Computed values

4H-SiC (space group P63mc), Ag on Si's site, 4H polytype, charge -2, spin 1/2, on the hexagonal site of Si, about C1 symmetry, nucleus: Ag with 4 C at 2.14 to 2.16 Å, part of the defect, 2.15 Å from the atom with the most spin by DD-PBE0 on HSE06 geometries => net spin on the atom (in its Voronoi cell) 0.196 electrons
monoclinic HfO2 (space group P21/c), Sn on Hf's site next to Ti on Hf's site, charge +1, spin 1/2, about C1 symmetry, nucleus: Hf with 7 O at 2.03 to 2.23 Å, 2.23 Å from the atom with the most spin by PBEsol on HSE06 geometries => net spin on the atom (in its Voronoi cell) -0.009 electrons
alpha-Al2O3 (space group R-3c), La on Al's site next to interstitial Cu, charge 0, spin 1/2, about C1 symmetry, nucleus: La with 9 O at 2.15 to 2.95 Å, part of the defect, 2.78 Å from the atom with the most spin by DD-PBE0 on HSE06 geometries (remark: this charge is never the stable one) => net spin on the atom (in its Voronoi cell) 0.080 electrons
rutile SnO2 (space group P42/mnm), Al on Sn's site next to N on O's site, charge -1, spin 1/2, about C2v symmetry, nucleus: Sn with 6 O at 2.04 to 2.07 Å, 4.78 Å from the atom with the most spin by r2SCAN on HSE06 geometries => net spin on the atom (in its Voronoi cell) -0.001 electrons